DFT results

| Formula | Symmetry | Case | Method | Remark | Result |
|---|---|---|---|---|---|
| CdGa4P4S | #160 | S-site vacancy | r²SCAN with HSE06 band edges | further charges may be stable | emission FWHM at 300 K for hole capture in charge state -1 0.22 eV |
| ordered Hf0.75Zr0.25S2 | #166 | Zr-site Nb | r²SCAN+rVV10 with HSE06 band edges | further charges may be stable | emission FWHM at 300 K for hole capture in charge state 0 0.30 eV |